{"compound": "HgBeZn2S4", "space_group": "R3m", "method": "PET-OMat-S (machine-learned potential)", "remark": "without LO-TO splitting", "highest Γ-point phonon frequency [1/cm]": 583}